r²SCAN predicts that Ge diffusion along the Σ11 [1-10] symmetric tilt boundary with a (113) boundary plane in fcc Rh (remark: this method missed its lab check) has a Ge_Rh–V_Rh pair migration barrier along [1-10] of 1.08 eV, a Ge_Rh–V_Rh pair migration barrier along [33-2] of 1.57 eV, a migration energy of the Ge interstitial or interstitialcy along [1-10] of 2.03 eV and a migration energy of the Ge interstitial or interstitialcy along [33-2] of 2.03 eV.